DFT results

| Formula | Space group | Theory | Remark | Result |
|---|---|---|---|---|
| SrLaSbTe | R3m, no. 160 | r2SCAN+rVV10 | - | quadrupole coupling size (La) 7.06 MHz; highest NQR line (La) 1.51 MHz; field gradient Vzz (Sb) 2.80 ×10²¹ V/m²; field gradient's asymmetry (Sb) 0.00; quadrupole coupling size (Sb) 36.7 MHz; highest NQR line (Sb) 11.0 MHz |
| K3PmTm2O6 | C2/m, no. 12 | HSE | 4f levels left out | calculated band gap 5.46 eV |